Within transition-state theory on r²SCAN+rVV10, the reaction Ru(EtCp)2 → Ru(EtCp)* + EtCp* (Ru(EtCp)2 = bis(ethylcyclopentadienyl)ruthenium) at a full inhibitor layer of butylsilane (bound by SiH3(nBu) → SiC4H11* + ½ H2; 6.1 per nm²) on bare Cu(111) (1.48 nm² cell, gas at 10 Pa) (remark: not checked against measurements; a surface atom is drawn up, over an unknown barrier; from a constrained structure, not a true saddle; its electronic state is in doubt; with estimated vibrations) is found to have a log10 of the first-order pre-exponential factor for reaction of the adsorbed species in s⁻¹ at 250 °C of 13.9 and a log10 of the rate constant from the adsorbed state in s⁻¹ at 250 °C of -38.6.